Calculated properties

According to r²SCAN+rVV10, tetragonal (P42/nmc) HfO2 with N on 3.12% of the anion sites and compensating vacancies on 1.56% of the O sites (clamped to the polar phase's (001) plane at -2% biaxial strain, in its own lowest orientation, Hf32O61N2 cell) (remark: the tetragonal cell is distorted, and is tetragonal only on average) has an effective coordination number of hafnium of 6.6, a mean bond distance of Hf to its bonded neighbours of 2.125 angstrom, an effective coordination number of oxygen of 3.4, a mean bond distance of O to its bonded neighbours of 2.127 angstrom, an effective coordination number of nitrogen of 3.9 and a mean bond distance of N to its bonded neighbours of 2.143 angstrom.

At the r²SCAN+rVV10 level, C-doped antipolar Pbca HfO<sub>2</sub> (3.12% of anion sites) with charge-compensating vacancies on 3.12% of the O sites (relaxed lattice, Hf<sub>32</sub>C<sub>2</sub>O<sub>60</sub> simulation cell) shows an effective coordination number of hafnium of 6.7, a mean bond distance of Hf to its bonded neighbours of 2.135 angstrom, an effective coordination number of oxygen of 3.4, a mean bond distance of O to its bonded neighbours of 2.133 angstrom, an effective coordination number of carbon of 3.9 and a mean bond distance of C to its bonded neighbours of 2.158 angstrom.